First-principles data

Q: What does PBEsol give for a neutral V vacancy (next to 6 Mo, 4 Nb and 4 V) in Nb2V5Mo5 (space group C2/m) (36-atom cell)?
A: The electronic density of states near the Fermi level (within about 0.4 eV) is 0.982 states/eV per atom.

Task: estimate the PBEsol result for Ga2AlP2Sb (space group Imm2) (remark: without LO-TO splitting).
Answer: highest optical phonon frequency at Γ 426 cm⁻¹

Task: estimate the BEEF-vdW result for a (10-11)-oriented slab of AlP3 (around 10 angstroms thick, outermost aluminum swapped out for indium).
Answer: electron affinity χ 4.11 eV

Task: estimate the HSE12s result for a Cu-on-Rh substitution (Cu_Rh) (next to 2 Rh and 6 Sn) in Rh3Sn4 (space group R-3m) (1-in-12 replacement).
Answer: electronic density of states near the Fermi level (within about 0.4 eV) 0.315 states/eV per atom

Q: What does r2SCAN give for the Hf2Co4Ga3(010) surface (space group C2/m) (thickness t = 4.3 Å) (remark: doubtful: it includes the strain energy of another functional's geometry)?
A: The surface energy per unit area is 1.70 J/m^2.

Q: What does r2SCAN give for RuZnCd5 (space group Immm)?
A: The average nearest-neighbor distance around Cd (CN = 10) is 2.902 Å.

Task: estimate the MACE-MPA-0 (machine-learned potential) result for a neutral Au-on-Sn antisite (site 2 of 3) in AuCu5Sn3Bi3 (space group P3m1) (36-atom cell, from the pure elements).
Answer: defect formation energy 0.39 eV

Task: estimate the optB88-vdW result for a neutral Re vacancy defect (Vac_Re) in Ba2ZnReO6 (space group Fm-3m) (40-site supercell) (remark: doubtful: the moment doesn't fit the electron count, so bands are partly filled on this k-mesh).
Answer: net spin magnetization integrated over the cell 0.666 μ_B and maximum spin magnetic moment on a single atom 0.056 μ_B

Q: What does HSE06 give for a neutral Ti vacancy in Ti2NbIn (space group P4/mmm) (32-atom cell)?
A: The electronic density of states near the Fermi level (within about 0.4 eV) is 0.748 states/eV per atom.

Q: What does HSE06 give for GaVO4 (gallium vanadate) (space group C2/m)?
A: The average volume per atom is 11.3 Å^3/atom.

Q: What does WC give for a Cd-on-Mg substitution (Cd_Mg) (site 1 of 2) in Mg4Sc5Ni (space group P4/mmm) (with 25% cadmium) (remark: doubtful: a missing or small moment may come from starting with too little spin, or none)?
A: The net spin magnetization integrated over the cell is 0.001 μ_B and the maximum spin magnetic moment on a single atom is 0.000 μ_B.

Task: estimate the HSEsol result for PtAu5Zn2 (space group Pm) (two solute atoms near each other) (remark: doubtful: it includes the strain energy of another functional's geometry).
Answer: pairwise interaction energy ΔE_int (positive = repulsive) -0.164 eV

Q: What does HSE06 give for the ordered Sn0.5Ge0.25Si0.25(010) surface (space group Pm) (hydrogen-terminated film, 14.8 Å thick)?
A: The calculated lowest direct bandgap is 1.153 eV.

Q: What does optPBE-vdW give for a Ga-on-Si substitution (Ga_Si) in β-strontium orthosilicate (space group P21/c) (1-in-4 replacement)?
A: The net spin magnetization integrated over the cell is 1 μ_B and the maximum spin magnetic moment on a single atom is 0.436 μ_B.

Q: What does r2SCAN give for Mn3Cu4Ge2 (space group P-62m)?
A: The lattice constant a is 6.995 Å, the c is 2.817 Å, the density is 7.848 g/cc, the average nearest-neighbor distance is 2.507 Å and the shortest interatomic distance is 2.483 Å.

Q: What does r2SCAN give for the Ni2AuZn(100) surface (space group Pmmn) (thickness t = 6.4 Å)?
A: The average nearest-neighbor distance is 2.538 Å, the extent of the slab's atomic coordinates along the surface normal is 4.442 Å and the shortest interatomic distance is 2.509 Å.

Task: estimate the PBEsol+D3 result for Ga4P3Bi (space group P-43m).
Answer: E_f -0.20 eV per atom

Q: What does HISS+SOC give for a (110)-oriented slab of SrLaAgIn (thickness t ≈ 8 Å)?
A: The work function φ is 3.20 eV.

Q: What does HISS give for the (11-20) surface of Ga2BP3 (space group P3m1) (3.6 Å film)?
A: The calculated bandgap is 2.80 eV.

Q: What does HSE06 give for the IrRh2Ni2Al5(11-20) surface (space group R3m) (thickness t = 6.2 Å) (remark: doubtful: it includes the strain energy of another functional's geometry)?
A: The surface energy per unit area is 1.86 J/m^2.

Task: estimate the PBEsol result for a neutral Pt-on-Pd antisite in PtPdSi (space group P4/nmm) (24-atom cell).
Answer: electronic density of states near the Fermi level (within about 0.4 eV) 0.212 states/eV per atom

Q: What does PBEsol give for the TaRu6Ga5(010) surface (space group Cmmm) (thickness t = 12.8 Å)?
A: The surface energy per unit area is 2.06 J/m^2.

Q: What does HSE06+D3 give for a two-dimensional structure of TiSnPt2Se8 (space group Cm) (1 layer thick)?
A: The calculated lowest direct bandgap is 1.337 eV.

Q: What does HSE06 give for an Y-on-Sr substitution (Y_Sr) in ordered Sr2Sb0.5As0.5 (space group P4/mmm) (1-in-16 replacement) (remark: doubtful: the average over energy may be far from the value at the Fermi level itself, and can even change the other way)?
A: The electronic density of states near the Fermi level (within about 0.4 eV) is 0.407 states/eV per atom.